According to PBE+U, Li3AgCr2F12 [P-3, #147] has a maximum spin magnetic moment on a single atom of 2.060 Bohr magnetons. According to r²SCAN, TiVO3 [R3c, #161] (at 5 gigapascals) has a maximum spin magnetic moment on a single atom of 2.099 Bohr magnetons. According to r²SCAN, Na5MnO4 [Pmn21, #31] has a maximum spin magnetic moment on a single atom of 3.570 Bohr magnetons. According to GGA-PBE, La4Al3FeO12 [Im-3m, #229] ((001) in-plane biaxial strain of -1.2%) has a maximum spin magnetic moment on a single atom of 0.896 Bohr magnetons, a strain energy of 0.352 meV/atom and a mean in-plane stress (negative in compression) of -3.574 GPa. At the PBE+U level, Li4Co3NiO8 [R-3m, #166] shows a maximum spin magnetic moment on a single atom of 1.480 Bohr magnetons. At the PBE+U level, BiMn2VO7 [Cm, #8] shows a maximum spin magnetic moment on a single atom of 3.854 Bohr magnetons. At the PBE+U level, NaKNiF4 [I4mm] (+2.4% biaxial strain in the (001) plane, other dimensions held) shows a maximum spin magnetic moment on a single atom of 1.851 Bohr magnetons. At the GGA-PBEsol level, InFe3O6 [R3, #146] ((0001) in-plane biaxial strain of -2%) shows a maximum spin magnetic moment on a single atom of 3.708 Bohr magnetons and a mean in-plane stress (negative in compression) of -6.834 GPa. According to PBE+U, Eu2YNi9Ga6 [P6/mmm, #191] has a maximum spin magnetic moment on a single atom of 6.700 Bohr magnetons. According to PBE0, CaMgMnO4 [Fmm2, #42] has a maximum spin magnetic moment on a single atom of 2.805 Bohr magnetons. At the GGA-PBEsol level, CrGeO4 [Cmmm, #65] shows a maximum spin magnetic moment on a single atom of 2.053 Bohr magnetons. According to r²SCAN, La2FeSiO6 [P-1, #2] (remark: not the ground state) has a maximum spin magnetic moment on a single atom of 3.361 Bohr magnetons.